First-principles data

Task: estimate the WC result for CsRbPdCuCl6 [I-4m2] (remark: doubtful: it includes the strain energy of another functional's geometry).
Answer: energy relative to the composition-weighted average of Cs2PdCuCl6 and Rb2PdCuCl6 in their I4/mmm forms 2.413 meV atom⁻¹